Simulation summary

| formula | system | method | ¹¹B quadrupolar coupling constant CQ [MHz] | Voronoi spin population of the atom [electrons] |
|---|---|---|---|---|
| zinc blende boron nitride | Zn substitutional on B, charge +1, spin 1, about C3v symmetry, nucleus: B with 4 N at 1.54 to 1.57 Å, 1.54 Å from the atom with the most spin, mean of 6 alike | r2SCAN on HSE06 geometries | 0.24 | 0.000 |